Calculated properties

Compound, Symmetry, System, Method, Remark, Apparent carrier density from the size of the mean Hall coefficient at 295 K [×10²² cm⁻³], Hall mobility at 295 K per nm of mean free path [cm²/(V s)]
AlScNi2, Fm-3m, r2SCAN structure, HSE06 + Boltzmann transport with a constant mean free path, the same calculation in r2SCAN missed its lab check, 4.38, 1.62
RuLaGe, P4/nmm, r2SCAN structure, r²SCAN + Boltzmann transport with a constant mean free path, this method missed its lab check, 3.66, 1.06
AlSrGe, P-6m2, r2SCAN structure, PBEsol + Boltzmann transport with a constant mean free path, the same calculation in r2SCAN missed its lab check; the lattice has imaginary phonons at 295 K in one or more functionals; the mean Hall coefficient's sign depends on the scattering that is assumed, 5.37, 0.626
AlB2-type ScB2, P6/mmm, r2SCAN structure, r²SCAN + Boltzmann transport with a constant mean free path, "this method missed its lab check; the bands' parts of the mean Hall coefficient nearly cancel, so unequal scattering could change even its sign", 52.8, 0.112